Calculated properties

| Compound | System | Method | Remark | Result |
|---|---|---|---|---|
| gaseous WCl5(SH)⁺ | doublet, cation of: pentachloro(sulfanyl)tungsten | ωB97X-D3(BJ) | - | highest Hirshfeld spin population on one Cl atom 0.18; Hirshfeld spin population on the sulfanyl ligand 0.82 |
| gaseous WCl5(AsH3)⁻ | triplet, anion of: (arsine)pentachlorotungsten | ωB97X-D3(BJ) | - | highest Hirshfeld spin population on one Cl atom 0.14; Hirshfeld spin population on the arsine ligand 0.06 |
| gaseous MoCl3(OiPr)⁺ | doublet, cation of: trichloro(isopropoxo)molybdenum | ωB97X-D3(BJ) | - | highest Hirshfeld spin population on one Cl atom 0.10; Hirshfeld spin population on the isopropoxo ligand 0.03 |
| gaseous HfCl3(StBu)⁺ | doublet, cation of: (tert-butanethiolato)trichlorohafnium | ωB97X-D3(BJ) | - | highest Hirshfeld spin population on one Cl atom 0.01; Hirshfeld spin population on the tert-butanethiolato ligand 0.94 |
| gaseous AsCl2Br⁻ | doublet, anion of: bromodichloroarsine | ωB97X-D3(BJ) | - | highest Hirshfeld spin population on one Cl atom 0.09; Hirshfeld spin population on the Br atom 0.05 |
| gaseous GaCl2(OH)⁺ | doublet, cation of: dichloro(hydroxo)gallium | ωB97X-D3(BJ) | - | highest Hirshfeld spin population on one Cl atom 0.36; Hirshfeld spin population on the hydroxo ligand 0.64 |
| gaseous BCl3(OH2)⁺ | doublet, cation of: aquatrichloroboron | ωB97X-D3(BJ) | - | highest Hirshfeld spin population on one Cl atom 0.51; Hirshfeld spin population on the aqua ligand 0.0 |
| gaseous TaCl4(NMe2)⁻ | doublet, anion of: tetrachloro(dimethylamido)tantalum | ωB97X-D3(BJ) | - | highest Hirshfeld spin population on one Cl atom 0.06; Hirshfeld spin population on the dimethylamido ligand 0.07 |
| gaseous TaCl5(py)⁺ | doublet, cation of: pentachloro(pyridine)tantalum | ωB97X-D3(BJ) | - | highest Hirshfeld spin population on one Cl atom 0.50; Hirshfeld spin population on the pyridine ligand 0.00 |
| gaseous BCl2(NHMe)⁻ | doublet, anion of: dichloro(methylamino)borane | ωB97X-D3(BJ) | the ion is at best metastable | highest Hirshfeld spin population on one Cl atom 0.11; Hirshfeld spin population on the methylamido ligand 0.17 |
| gaseous AsCl2(NHtBu)⁺ | doublet, cation of: (tert-butylamino)dichloroarsine | ωB97X-D3(BJ) | the ion is at best metastable | highest Hirshfeld spin population on one Cl atom 0.07; Hirshfeld spin population on the tert-butylamido ligand 0.91 |
| gaseous ZrCl3(dmp)⁺ | doublet, cation of: trichloro(3-dimethylaminopropyl)zirconium | ωB97X-D3(BJ) | - | highest Hirshfeld spin population on one Cl atom 0.04; Hirshfeld spin population on the 3-dimethylaminopropyl ligand 0.83 |
| gaseous TiCl3(NH3) | name: amminetrichlorotitanium | ωB97X-D3(BJ) | - | highest Hirshfeld spin population on one Cl atom 0.03; Hirshfeld spin population on the ammine ligand 0.02 |
| gaseous WCl5(SH)⁻ | doublet, anion of: pentachloro(sulfanyl)tungsten | ωB97X-D3(BJ) | - | highest Hirshfeld spin population on one Cl atom 0.08; Hirshfeld spin population on the sulfanyl ligand 0.01 |
| gaseous MoCl4Br | name: bromotetrachloromolybdenum | ωB97X-D3(BJ) | - | highest Hirshfeld spin population on one Cl atom 0.07; Hirshfeld spin population on the Br atom 0.04 |
| gaseous SbCl3(OH2)⁺ | doublet, cation of: aquatrichloroantimony | ωB97X-D3(BJ) | - | highest Hirshfeld spin population on one Cl atom 0.25; Hirshfeld spin population on the aqua ligand 0.09 |